Calculations on a lone Mo adatom on the W-alloyed Cu(111) surface, with W in 25% of top-layer sites with GGA-PBEsol (remark: functionals disagree on its spin; the added element's arrangement is assumed) yield a nearest-neighbour distance to Cu at the saddle point for the most facile hop of 2.28 angstrom, an elevation above the unadsorbed surface's outermost atom at the activated state of the easiest hop of 1.45 angstrom, a net atomic charge from Bader analysis at the saddle of the easiest hop of 0.24 e and a magnitude of the Hirshfeld atomic spin population N↑ − N↓ of the adatom at the easiest hop's saddle point of 0.00 μB.